First-principles data

GaAlSb2 [P-4m2], Rh on Ga's site, an ordered alloy by r2SCAN+rVV10 => distance from the Rh atom to its nearest neighbour, Sb (charge +1) 2.55 Å, displacement of the Rh atom from the lattice site (charge +1) 0.10 Å